Simulation summary

Task: estimate the HSE06 hybrid DFT result for a (001) film of TaRh (about 11 Å thick ({0001} on the underlying hexagonal axes)).
Answer: theoretical VBM–CBM gap 0.00 eV

Q: What does GW (G₀W₀@r2SCAN) give for a Ti dopant on a Mn site (Ti_Mn) in magnesium manganite (MgMn2O4) in Fddd (on 1 of 8 sublattice sites) (remark: doubtful)?
A: The theoretical largest gap near EF is 1.559 eV and the theoretical energy of the lowest unoccupied state relative to the highest occupied state is 1.559 eV.

Q: What does DFT-LDA give for the Pd3Te2 (110) surface in Cmcm (slab thickness = 14.8 Å)?
A: The E_vac − EF is 4.85 eV.

Task: estimate the r2SCAN meta-GGA result for the Pd2Au8Ag (001) surface in C2/m (slab thickness = 12.3 Å).
Answer: N(E) within ~0.2 eV of EF 0.312 states/eV per atom

Task: estimate the HSE06 hybrid DFT result for an atomically thin sheet of ScTeI.
Answer: electron affinity χ 4.06 eV

Q: What does r2SCAN meta-GGA give for a neutral vacancy on the Pd sublattice (V_Pd) in Pt5Pd2Zn in C2/m (relative to the pure elements, supercell of 32 atoms)?
A: The energy of formation is 1.33 eV.

Q: What does r2SCAN meta-GGA give for the La2GeS5 (100) surface in Pbam (slab thickness = 11.6 Å)?
A: The surface energy σ is 0.52 J/m^2.

Q: What does DFT (PBEsol) give for the CuBiS2 (100) surface in Fdd2 (slab thickness = 7.6 Å)?
A: The average nearest-neighbor distance is 2.320 angstrom, the z_max − z_min of the slab's atomic positions is 6.022 angstrom and the shortest interatomic distance d_min is 2.183 angstrom.

Q: What does DFT-LDA give for ordered Hf0.75Zr0.25S1.25Te0.75 in P3m1?
A: The N(E) within ~0.4 eV of EF is 0.242 states/eV per atom.

Q: What does HSE06 hybrid DFT give for a Ga dopant on an As site (Ga_As) in Y6MnAs2 in P31m (on 1 of 6 sublattice sites) (remark: doubtful: it includes the strain energy of another functional's geometry)?
A: The substitution energy is 1.57 eV.

Task: estimate the r2SCAN meta-GGA result for the FeCoGaSi (110) surface in F-43m (slab thickness = 3.9 Å).
Answer: spin polarisation near the Fermi level -48.93 % and largest local magnetic moment (spin contribution) 2.566 μB

Q: What does MACE-MPA-0 (machine-learned potential) give for the NbCr (110) surface in Pm-3m (slab thickness = 6.5 Å)?
A: The surface energy σ is 2.10 J/m^2.

Q: What does DFT (PBEsol) give for Ti3Co2Au3 in P-62m?
A: The lowest optical phonon frequency at Γ (imaginary shown as negative) is 73.57 cm^-1.

Task: estimate the HSE06 hybrid DFT result for the (100) surface of Cd5OS4 in I-4m2 (4.1 Å film) (remark: doubtful: the cells may differ in a second way, such as a distortion that only some of them made, so their differences needn't come from the stated change).
Answer: theoretical VBM–CBM gap 2.48 eV

Task: estimate the r2SCAN meta-GGA result for the Nb2W2Mo (110) surface in Fmm2 (slab thickness = 5.2 Å).
Answer: surface energy σ 3.14 J/m^2

Q: What does PET-MAD-S 1.6 (machine-learned potential) give for a neutral vacancy on the Sn sublattice (V_Sn) in Sc5Sn3 in P6_3/mcm (in the tin-rich limit, using a cell of 32 atoms)?
A: The energy of formation is 3.25 eV.

Task: estimate the GAM result for the LaCrS3 (001) surface in Pnma (slab thickness = 6.5 Å) (remark: doubtful: it includes the strain energy of another functional's geometry).
Answer: surface energy σ 0.62 J/m^2

Task: estimate the MACE-MPA-0 (machine-learned potential) result for a neutral Hg-on-Zn antisite (next to 2 Se and 2 Te) in Hg3Zn2Se2Te3 in Cm (30-atom cell, from the pure elements).
Answer: energy of formation 0.70 eV

Q: What does DFT (PBEsol) give for VMo3Ga2C2 in P3m1?
A: The theoretical VBM–CBM gap is 0.00 eV.

Q: What does WC give for a neutral Pd vacancy (next to 3 Ca and 6 In) in CaPdIn in P31m (27-atom cell)?
A: The N(E) within ~0.4 eV of EF is 0.493 states/eV per atom.

Task: estimate the DFT (PBEsol) result for a Co dopant on an Al site (Co_Al) (6-fold site) in mullite-type Bi2Al4O9 (on 1 of 8 sublattice sites).
Answer: substitution energy 5.36 eV

Task: estimate the r2SCAN meta-GGA result for a neutral vacancy on the In sublattice (V_In) in Y10In3Sn3 in P-62m (32-atom host supercell).
Answer: N(E) within ~0.4 eV of EF 0.723 states/eV per atom

Q: What does HSE06 hybrid DFT give for a Ge dopant on an As site (Ge_As) (8-fold site) in YbCuAs2 in P4/nmm (on 1 of 16 sublattice sites)?
A: The N(E) within ~0.4 eV of EF is 0.483 states/eV per atom.

Q: What does r2SCAN meta-GGA give for the neutral H interstitial (H_i) in SrRhO6At in P312 (relative to the pure elements, supercell of 27 atoms)?
A: The energy of formation is 2.40 eV.

Q: What does r2SCAN meta-GGA give for a Ta dopant on an Y site (Ta_Y) (13-fold site) in Y4Ir3Au in P4/mmm (with 12.5% tantalum)?
A: The lattice parameter along the a axis is 3.389 angstrom, the c-axis lattice parameter is 14.12 angstrom, the average distance from the dopant site to its 13 nearest neighbors is 3.074 angstrom and the change in average atomic volume is -2.180 %.

Task: estimate the HSE06 hybrid DFT result for LaCsSTe in R3m.
Answer: lattice parameter along the a axis 4.519 angstrom, c-axis lattice parameter 25.58 angstrom, volumetric mass density 4.751 g/cm³, average nearest-neighbor distance 3.195 angstrom and mean S–neighbor distance (3 nearest neighbors) 2.946 angstrom

Task: estimate the DFT (PBEsol) result for NbNiAl2 in I-4m2.
Answer: ΔEf -0.27 eV/atom

Q: What does HSE06 hybrid DFT give for tetragonal zinc orthotitanate (remark: doubtful: it includes the strain energy of another functional's geometry)?
A: The ΔEf is -2.25 eV/atom.
In the lab, Zn2TiO4 (P4322) shows a formation enthalpy of -1649.8 kJ/mol (tetragonal, 298 K).

Task: estimate the HSE06 hybrid DFT result for the LaIrAs2 (11-20) surface in R-3m (slab thickness = 10.2 Å) (remark: doubtful: it includes the strain energy of another functional's geometry).
Answer: surface energy σ 1.25 J/m^2

Q: What does r2SCAN meta-GGA give for Hf3Ti2TaN6 in C2/m?
A: The shortest interatomic distance d_min is 2.177 angstrom.

Q: What does DFT (PBEsol) give for the ordered Hf0.5Zr0.5Ge (010) surface in Pmc2_1 (slab thickness = 16.0 Å)?
A: The surface energy σ is 2.32 J/m^2.

Q: What does DFT (PBEsol) give for BaPd2SnSb in P2_1/m?
A: The lowest optical phonon frequency at Γ (imaginary shown as negative) is 31.96 cm^-1.